First-principles data

[DD-RSH-CAM] GaAl7N8 (Cm, No. 8), Fe_Al, an ordered alloy, on the 2a site with 4 N neighbours at a mean 1.90 Å (remark: this method missed its lab check): most positive stable charge state = 1 e, lowest stable net charge = -1 e
[DD-RSH-CAM] rhombohedral Sb2Te3 (R-3m, No. 166), H_i (remark: a lower state may be missing; a charge may not be stable; a further charge may be stable; this method missed its lab check): most positive stable charge state = 1 e, lowest stable net charge = -1 e
[r2SCAN+rVV10 with HSE06 band edges] GeAsSe (Pnna), O on Se's site (remark: a charge may not be stable; a further charge may be stable): most positive stable charge state = 0.00 e, lowest stable net charge = -2 e
[r2SCAN with HSE06 band edges] InAl7N8 (Cm, No. 8), Fe_Al, an ordered alloy, on the 2a site with 4 N neighbours at a mean 1.91 Å (remark: a charge may not be stable; this method missed its lab check): most positive stable charge state = 2 e
[r2SCAN+rVV10 with HSE06 band edges] 2H-WS2 (P63/mmc), Mn on W's site (remark: a further charge may be stable; this method missed its lab check): most positive stable charge state = 1 e
[r2SCAN with HSE06 band edges] 4H-SiC (P63mc), Au on Si's site, on the 2b site with 4 C neighbours at a mean 1.89 Å: most positive stable charge state = 2 e, lowest stable net charge = -3 e
[HSE06] cubic AlP, Mo_i (remark: a lower state may be missing; this method missed its lab check): most positive stable charge state = 2 e, lowest stable net charge = 0.00 e
[HSE06] ferroelectric LiNbO3 (R3c), Cu on Li's site (remark: a charge may not be stable; the carriers may be the host's own; a further charge may be stable; this method missed its lab check): most positive stable charge state = 4 e
[DD-RSH-CAM] tetragonal PbTiO3 (P4mm, No. 99), W_Ti (remark: a further charge may be stable): most positive stable charge state = 2 e, lowest stable net charge = 0.00 e
[DD-RSH-CAM] InN, As_In (remark: a further charge may be stable; this method missed its lab check): most positive stable charge state = 2 e, lowest stable net charge = 0.00 e
[HSE06] tetragonal HfO2, Ca_Hf (remark: a further charge may be stable): most positive stable charge state = 0.00 e, lowest stable net charge = -2 e
[DD-RSH-CAM] GeSi3 (P-4m2, No. 115), Cu_Ge, an ordered alloy (remark: a further charge may be stable; this method missed its lab check): most positive stable charge state = 0.00 e